DFT results

Task: estimate the r2SCAN-L result for BaPt2P2 (space group I4/mmm).
Answer: N(E) within ~0.4 eV of EF 0.434 states/eV per atom

Task: estimate the r²SCAN result for the point defect Se(S) (site 2 of 3) in Cr5S8 (space group C2/m) (1 in 16) (remark: not the ground state).
Answer: N(E) within ~0.4 eV of EF 0.281 states/eV per atom, spin polarisation near the Fermi level 93.76 %, net spin magnetic moment per cell 28 μ_B and maximum local spin moment 2.972 μ_B

Task: estimate the HSE12s result for the neutral point defect Ni(Pt) in PtNi5Al6 (space group P4/mmm) (48-atom cell).
Answer: N(E) within ~0.4 eV of EF 0.275 states/eV per atom

Task: estimate the GGA-PBEsol result for the neutral point defect Vac(Ru) (next to 4 Pt and 8 Ru) in Ru5Pt3 (space group Cmm2) (32-atom cell).
Answer: N(E) within ~0.4 eV of EF 1.174 states/eV per atom

Task: estimate the r²SCAN result for Bi substituting for Cu in orthorhombic Cu2GeSe3 (space group Imm2) (1 in 10) (remark: doubtful: the average over energy may be far from the value at the Fermi level itself, and can even change the other way).
Answer: N(E) within ~0.4 eV of EF 0.197 states/eV per atom

Task: estimate the r2SCAN+rVV10 result for Sn substituting for Ga in Mn2Ir2Co2GaSi (space group P-4m2) (1 in 4).
Answer: N(E) within ~0.4 eV of EF 0.352 states/eV per atom, spin polarisation near the Fermi level 60.87 %, net spin magnetic moment per cell 37.42 μ_B and maximum local spin moment 3.575 μ_B

Task: estimate the HSE result for the point defect Mo(V) (8-fold site) in V3Ru5 (space group Pbam) (1 in 12).
Answer: N(E) within ~0.4 eV of EF 0.312 states/eV per atom

Task: estimate the HSE result for AuCu3Al2 (space group C2/c).
Answer: N(E) within ~0.4 eV of EF 0.182 states/eV per atom

Q: What does HSE give for the neutral point defect Vac(In) (next to 1 Hg and 5 Te) in In4HgTe3 (space group P2/c) (32-atom cell)?
A: The N(E) within ~0.4 eV of EF is 0.319 states/eV per atom.

Q: What does AM05 give for the point defect Cu(Mg) in MgHfAl2 (space group P4/mmm) (1 in 8)?
A: The N(E) within ~0.4 eV of EF is 0.326 states/eV per atom.

Task: estimate the r2SCAN+D3(BJ) result for a neutral Hf interstitial in HfZrVS6 (space group R3) (36-atom cell) (remark: doubtful: the run may have ended in a false, metastable or unconverged electronic or spin state).
Answer: N(E) within ~0.4 eV of EF 0.216 states/eV per atom and spin polarisation near the Fermi level 98.26 %

Task: estimate the r2SCAN+SOC result for the neutral point defect Mg(Al) (site 2 of 3) in ordered Mg0.5Zn1.5LaAl2 (space group P-4m2) (30-atom cell).
Answer: N(E) within ~0.4 eV of EF 0.327 states/eV per atom